Computed values

Task: estimate the PBEsol on HSE06 geometries result for the complex formed by substitutional Mg on the Al site and an Al vacancy in AlN (q = -1, S = 3/2, approximate Cs symmetry).
Answer: spin population summed over all Al atoms 0.07 electrons, spin population summed over all Mg atoms 0.01 electrons and spin population summed over all N atoms 2.93 electrons

Task: estimate the DD-PBE0 on HSE06 geometries result for C on Al's site next to Ca on Al's site in α-Al2O3 (R-3c) (charge -1, spin 1/2, about C1 symmetry).
Answer: spin population summed over all Al atoms 0.03 electrons, spin population summed over all C atoms 0.71 electrons, spin population summed over all Ca atoms 0.00 electrons and spin population summed over all O atoms 0.26 electrons